PBEsol run on Rb2PdAsP in P21/m finished: shear modulus (Hill average) = 11.70 GPa, Young's modulus (Hill average) = 29.85 GPa, highest zone-centre vibration of the computed cell = 400.3 cm⁻¹, energy of mixing from Rb2PdP2 and Rb2PdAs2 in the Cmcm structure = 5.935 meV/atom, Poisson's ratio (Hill average) = 0.275, longitudinal speed of sound in a polycrystal = 2.927 km/s
MACE-MPA-0 (machine-learned potential) run on tetragonal CaCo2SiSn in I4mm, no. 107 finished: shear modulus (Hill average) = 48.14 GPa, Young's modulus (Hill average) = 125.3 GPa, elastic constant C11 = 159.5 GPa, elastic constant C12 = 61.67 GPa, elastic constant C13 = 88.16 GPa, elastic constant C33 = 156.8 GPa